Simulation summary

crystal & theory & theoretical Eg^dir [eV] \\
\hline
beryllonite (sodium beryllium phosphate) & B3LYP & 7.76 \\